{"formula": "Hf3NbIn2", "sg": "Cmmm, #65", "xc": "DFT-r2SCAN", "d_NN(Hf–In) [Å]": 2.98, "d_NN(Hf–Nb) [Å]": 3.00}